Simulation summary

crystal & system & theory & remark & principal ¹⁴N hyperfine value (smallest in size) [MHz] & principal ¹⁴N hyperfine value (middle in size) [MHz] & principal ¹⁴N hyperfine value (largest in size) [MHz] & core-polarization part of the isotropic ¹⁴N hyperfine coupling [MHz] \\
\hline
β-Si₃N₄ & B_Si–P_Si, charge -1, spin 1/2, about C1 symmetry, nucleus: N with 1 B at 1.60 Å, 1 P at 1.67 Å and 1 Si at 1.76 Å, 1.67 Å from the atom with the most spin & HSE06 hybrid DFT & this charge is never the stable one & 56.5 & 57.1 & 70.0 & -2.80 \\